First-principles data

Formula, Space group, Theory, Remark, Energy relative to the Imm2 ordering with 36% unlike pairs [meV atom⁻¹]
ordered WSe0.5Te1.5, "P3m1, No. 156", r2SCAN+rVV10, doubtful: it includes the strain energy of another functional's geometry, 5.246